Q: What does r²SCAN give for rock-salt LiBr?
A: The density of states effective mass for electrons is 0.36 m_0, the CB effective density of states at 300 K is 5.5e+18 per cm³, the m$_h$* is 1.4 m_0, the m*$_{DOS}$,h is 8.9 m_0, the effective density of states in the valence band at 300 K is 6.7e+20 per cm³ and the splitting of the top two valence bands is 0.00 eV.

Task: estimate the r²SCAN result for Na$_2$CrHf$_2$S$_6$ [C2/m].
Answer: density of states effective mass for electrons 2.2 m_0, CB effective density of states at 300 K 8.5e+19 per cm³, splitting between the lowest CB and the next like-spin CB 0.03 eV, m$_h$* 3.8 m_0, m*$_{DOS}$,h 5.6 m_0 and effective density of states in the valence band at 300 K 3.3e+20 per cm³

Task: estimate the r2SCAN+rVV10 result for C$_2$H$_8$CdCl$_3$N [P2$_1$/c].
Answer: density of states effective mass for electrons 0.94 m_0, CB effective density of states at 300 K 2.3e+19 per cm³, energy separation to the next conduction band 0.33 eV, m$_h$* 7.5 m_0, m*$_{DOS}$,h 7.5 m_0 and effective density of states in the valence band at 300 K 5.1e+20 per cm³

Q: What does r2SCAN+rVV10 give for BN$_2$S$_2$OF$_7$ [P2$_1$/m]?
A: The density of states effective mass for electrons is 1.2 m_0, the CB effective density of states at 300 K is 3.3e+19 per cm³, the energy separation to the next conduction band is 0.38 eV, the m$_h$* is 18 m_0, the m*$_{DOS}$,h is 20 m_0 and the effective density of states in the valence band at 300 K is 2.3e+21 per cm³.